1. La2H2ClI3 (P3m1), cell parameters taken from Y2H2ClI3: HSE06+D3 mean distance to the nearest neighbour 2.685 Å, mean distance from the La site to its 3 nearest neighbours 2.263 Å
2. LiAlO2 (R-3m), on the lattice of LiRhO2: DFT (PBEsol) mean distance to the nearest neighbour 2.061 Å, mean distance from the Al site to its 6 nearest neighbours 2.010 Å
3. AuBaSi (Pmma), cell parameters taken from SrAuSi: DFT (r2SCAN) mean distance to the nearest neighbour 2.685 Å, mean distance from the Ba site to its 14 nearest neighbours 3.482 Å
4. AlRh3 (I4/mmm), cell parameters taken from Ag3Al: DFT (r2SCAN) mean distance to the nearest neighbour 2.854 Å, mean distance from the Rh site to its 12 nearest neighbours 2.865 Å
5. SnBaF6 (Fm-3m), +1.6% biaxial strain in (001), no Poisson relaxation: DFT (r2SCAN) mean distance to the nearest neighbour 2.055 Å, shortest distance from Ba to its first shell of neighbours 2.585 Å, longest distance from Ba to its first shell of neighbours 2.651 Å
6. InSe (C2/m), under uniaxial strain of -4.5% in the [001] direction, other dimensions fixed: HSE06+D3 mean distance to the nearest neighbour 2.656 Å, shortest distance from Se to its first shell of neighbours 2.656 Å, longest distance from Se to its first shell of neighbours 2.665 Å
7. PdScGe (P-62m), cell parameters taken from TiPdGe: DFT (PBEsol) mean distance to the nearest neighbour 2.551 Å, mean distance from the Sc site to its 11 nearest neighbours 2.844 Å
8. Mo3TaW2 (Cmm2), cell parameters taken from Ti2TaMo3: DFT (r2SCAN) mean distance to the nearest neighbour 2.714 Å, mean distance from the W site to its first shell of neighbours 2.880 Å
9. InKSe (Cmcm), cell parameters taken from KAuSe: DFT (r2SCAN) mean distance to the nearest neighbour 2.937 Å, mean distance from the In site to its 2 nearest neighbours 2.973 Å
10. V3TaCN (Imm2), cell parameters taken from TaMo3CN: DFT (r2SCAN) mean distance to the nearest neighbour 1.940 Å, mean distance from the V site to its 3 nearest neighbours 2.081 Å
11. VWSiGe (Pmm2), cell parameters taken from WTiSiGe: DFT (r2SCAN) mean distance to the nearest neighbour 2.592 Å, mean distance from the V site to its 12 nearest neighbours 2.807 Å
12. Nb2B (R3m), cell parameters taken from Zr2B: DFT (r2SCAN) mean distance to the nearest neighbour 2.506 Å, mean distance from the Nb site to its first shell of neighbours 2.999 Å
13. InW2Si3 (P4mm): DFT (r2SCAN) mean distance to the nearest neighbour 2.608 Å, lattice constant a 3.242 Å, lattice constant c 8.604 Å, mean distance from the In site to its 10 nearest neighbours 2.909 Å
14. Zn5CdS4Se2 (P3m1), [0001]–[11-20] shear strain: +4.5%: DFT (r2SCAN) mean distance to the nearest neighbour 2.361 Å, shortest distance from S to its first shell of neighbours 2.326 Å, longest distance from S to its first shell of neighbours 2.497 Å
15. LiHfPdGa (F-43m), on the lattice of LiTiPdGa: DFT (r2SCAN) mean distance to the nearest neighbour 2.640 Å, mean distance from the Hf site to its 8 nearest neighbours 2.640 Å
16. SnMgZr4 (I422), cell parameters taken from Zr4AlSn: DFT (r2SCAN) mean distance to the nearest neighbour 2.831 Å, mean distance from the Mg site to its 10 nearest neighbours 2.938 Å